First-principles data

Within rev-vdW-DF2//r2SCAN+rVV10, the etch step (*Ge)GeCl3 + Cl2(g) → *GeCl + GeCl4(g) (Cl2 breaking the last Ge-Ge back bond; once the site has reacted with 2 Cl2) on Ge(100)-(2×1) passivated with one Cl per dimer atom (two per dimer) (periodic surface cell, 1.28 nm² in area) (remark: not checked against measurements; includes the strain of a crowded layer) is found to have a reaction energy from the separated reactants to the separated products of -2.78 eV.